r²SCAN + spin-orbit coupling run on Al2CrFe2Mn2W (P-4m2, No. 115) finished: MCA constant = -1.20 MJ/m³, magneto-crystalline anisotropy energy E_MCA = -0.16 meV per magnetic atom
r²SCAN with HSE06 band edges run on GeO8Zr3 (I-42m, No. 121), Zr antisite on the Ge site, defect formation energy minimized over growth conditions (remark: further charges may be stable) finished: formation energy with the Fermi level at midgap = 0.75 eV
r²SCAN+rVV10 run on Ca8Bi3Sb3 (C2) finished: one-dimensional r.m.s. amplitude of vibration of calcium atoms at 298 K = 0.119 Å, one-dimensional r.m.s. amplitude of vibration of bismuth atoms at 298 K = 0.115 Å, one-dimensional r.m.s. amplitude of vibration of antimony atoms at 298 K = 0.109 Å
r²SCAN with HSE06 band edges run on Bi4O11V2 (P-1, No. 2), Sn on the Bi site, Wyckoff position 2i (0.26, 0.09, 0.35), at the chemical potential limit that most favours the defect (remark: further charges may be stable) finished: formation energy with the Fermi level at midgap = 0.84 eV
r²SCAN with HSE06 band edges run on epitaxial BaTiO3 on Ge(001), with 0 added O atoms (remark: this method failed its lab check) finished: valence band offset (barrier for holes) = 2.82 eV, IPE threshold = 0.81 eV
r²SCAN with HSE06 band edges run on alpha-Ga4GeO8, Al on the Ge site, defect formation energy minimized over growth conditions finished: formation energy with the Fermi level at midgap = 0.92 eV
DFT-r2SCAN run on Pt2Si2SrZn (P-3m1, No. 164) finished: principal EFG component Vzz at the Pt site = 13.2 ×10²¹ V/m², EFG asymmetry parameter η at the Pt site = 0.00
HSE06 + spin-orbit coupling run on NaO6ScSi2 (C2/c, No. 15), n-type carriers (remark: The electrons are so heavy that they may hop rather than move in bands, which the calculation assumes) finished: (PF/τ)_max (300 K) = 14 ×10¹⁰ W/(m K² s), (PF/τ)_max (600 K) = 21 ×10¹⁰ W/(m K² s), (PF/τ)_max (900 K) = 22 ×10¹⁰ W/(m K² s)